First-principles data

Crystal & Space group & Case & Functional & Remark & Result \\
\hline
KNp2S6 & Immm & - & PBEsol+SOC & - & calculated band gap 0.0 eV \\
URh2Ge2 & P4/nmm & - & DFT-HSE06 & not the ground state; doubtful: it includes the strain energy of another functional's geometry & formation enthalpy -1.0 eV/atom \\
TiSn$_3$SSe$_7$ & No. 6 & -0.8% biaxial strain in the (001) plane & r2SCAN+D3(BJ) & - & DOS within ~0.4 eV of E$_F$ 0.287 states/eV per atom; E(ε) − E(0) 1.248 meV per atom; direction-averaged in-plane stress σ$_{ip}$ (positive for tension) -0.956 GPa \\
CaSnTeO$_6$ & No. 149 & - & DFT-HSE06 & - & calculated band gap 4.7 eV \\